The (101) surface of BaAgSF (P4/nmm) (ending in S over AgF, from the bulk band edges) was studied in HSE06, where its VBM depth below vacuum equals 5.5 eV.

The (10-1) surface of Cs(C2HO4)(C2H2O4)·2H2O (P-1) (ending in half a plane of H over O, half a plane of H and Cs, from the bulk band edges) was studied in HSE06, where its VBM depth below vacuum equals 6.6 eV.

Within HSE06, the (010) facet of monoclinic InTeS (No. 14) (a half layer of S termination above InTe, from the bulk band edges) is found to have a VBM depth below vacuum of 5.2 eV.

Within HSE06, the (100) facet of cubic Hg3ZnS4 (No. 215) (a half layer of Hg termination above 2 S, from the bulk band edges) is found to have a VBM depth below vacuum of 6.0 eV.

The (011) facet of triclinic C9H9ClCuN5 (No. 2) (H termination above a half layer of H and C, from the bulk band edges) was studied in HSE06, where its VBM depth below vacuum equals 6.4 eV.

Within HSE06, the (010) facet of orthorhombic MnSiN2 (No. 33) (N termination above MnSi, from the bulk band edges) is found to have a VBM depth below vacuum of 5.6 eV.

Within r²SCAN+rVV10, the (011) surface of K3AsS4 (Pnma) (ending in half a plane of S over S, from the bulk band edges) is found to have a VBM depth below vacuum of 5.8 eV.

The (201) facet of monoclinic C6H6Cl2FeN2S2 (No. 15) (H termination above H, C, C (out of CCl), Cl (out of CCl), H, S, N and FeC2, from the bulk band edges) was studied in HSE06, where its VBM depth below vacuum equals 5.0 eV.

Within HSE06, the (11-1) facet of monoclinic K4(H6TeO6)(P4O12)·2H2O (No. 15) (HO (out of KHO) termination above a half layer of H, O, H (out of HOP), HO (out of HO3), O (out of KH2O), TeO (out of TeO2), KH2 (out of KH2O), HO3, OP (out of HOP) and O, from the bulk band edges) is found to have a VBM depth below vacuum of 8.1 eV.

The (001) facet of tetragonal Ba3Sn2 (No. 96) (Ba termination above Sn, from the bulk band edges) was studied in HSE06, where its VBM depth below vacuum equals 2.2 eV.

Within r²SCAN+U, the (100) facet of monoclinic MnP2O6 (No. 15) (O termination above O and O, from the bulk band edges) is found to have a VBM depth below vacuum of 7.5 eV.

The (101) surface of GaAlTeO6 (P42nm) (ending in O over Al, from the bulk band edges) was studied in HSE06, where its VBM depth below vacuum equals 8.4 eV.

Within HSE06, the (001) facet of monoclinic Ba4Fe3Se10 (No. 14) (Se termination above Ba, from the bulk band edges) is found to have a VBM depth below vacuum of 4.0 eV.

Within r2SCAN, the (110) facet of monoclinic Li2Ti6O13 (No. 12) (O termination above O and TiO, from the bulk band edges) is found to have a VBM depth below vacuum of 7.3 eV.

Within r2SCAN, the (110) facet of orthorhombic CaTi5O11 (No. 62) (O termination above a half layer of Ti, 3 O, Ti, O, CaO2, Ti, a half layer of Ti, O, 2 O, Ti and O, from the bulk band edges) is found to have a VBM depth below vacuum of 7.1 eV.

Within HSE06, the (11-23) facet of rhombohedral NdFe3(BO3)4 (No. 155) (O termination above a half layer of O, Nd, a half layer of B, a half layer of O, O, BO, a half layer of Fe and O, from the bulk band edges) (remark: 4f levels left out) is found to have a VBM depth below vacuum of 7.6 eV.